First-principles data

## SiO₂(101) (α-cristobalite, single SiOH: 4.9 nm⁻²), C atom (in a molecule with no bond to the surface; bonded to 3 H and N; one of 4 alike) of intact adsorbed SiMe2(NMe2)2, adsorbed at an areal density of 0.61/nm²
PBEsol ΔSCF on r2SCAN+rVV10 geometries results
remark: its lab check passed, but had no case like this
C 1s binding energy (referenced to the vacuum level of the adsorbate-free surface, calibrated to one measured line): 291.06 eV